At the transition-state theory on RPBE//r2SCAN+rVV10 level, the reaction O-Co(iPr-amd)* + NH3 → O-Co(NH2)* + HiPr-amd (co-reactant's ligand exchange; following O-H* + Co(iPr-amd)2 → O-Co(iPr-amd)* + HiPr-amd; the grafted Co is bonded to one O and one OH of the surface; iPr-amd = N,N'-diisopropylacetamidinato) on α-cristobalite SiO2(101) with 4.9 single silanols per nm² (1.63 nm² cell) (remark: r2SCAN+rVV10 missed its lab check on barriers; a barrierless path may exist; the reference surface isn't in its lowest form; the reference surface relaxed to a lower form) shows a log10(k/s⁻¹) from the adsorbed state at 400 °C of 8.7.